Calculated properties

Pb2SnTiO6 in Imm2; MACE-MPA-0 (machine-learned potential); volume per atom 13.6 Å³/atom
MgZn3O4 in P3m1, -2.4% biaxial strain in the (0001) plane; PET-OMat-S+D3(BJ) (machine-learned potential); volume per atom 11.8 Å³/atom
Ni4GeSi3 in Pm, +1.5% axial strain in the [001] direction; MACE-MPA-0 (machine-learned potential); volume per atom 12.5 Å³/atom
VGe2As in R3m; rev-vdW-DF2; volume per atom 18.7 Å³/atom